{"formula": "WSSe", "sg": "Pm", "case": "ε_biax = -2.4% in the (001) plane", "xc": "PBE+D3(BJ)", "cell volume per atom [A^3/atom]": 17.9}